compound & space group & system & method & net magnetization [μB per atom] \\
\hline
TaMnGe & P-62m, no. 189 & (10-10)-oriented surface, 11.1 Å slab & GGA-PBEsol & 0.48 \\
MnFeSi & P-62m & (10-10) surface, 21.8 Å film & r2SCAN meta-GGA & 1.71 \\